Computed values

- ferroelectric sodium nitrite, neutral oxygen vacancy defect, 32-site supercell: DFT (r2SCAN) mean outward shift of the defect site's first shell of neighbours -0.574 Å, largest shift of a host atom 0.575 Å